Calculated properties

* Hf₃Nb₂C₃N₂, (110)-oriented film, roughly 9 angstroms thick, using the ordered phase's crystallographic axes, outermost carbon atoms replaced by boron: PBEsol work function 3.92 eV
* BaMgAg, (001)-oriented film, roughly 9 angstroms thick, using the ordered phase's crystallographic axes, outermost barium atoms replaced by strontium: r2SCAN work function 2.52 eV
* IrB (space group Pnma), (010) facet, 7.6 Å thick layer: LDA work function 5.11 eV
* TaRh₂ (space group Cmmm), (100) facet, 5.8 Å thick layer: BEEF-vdW work function 4.84 eV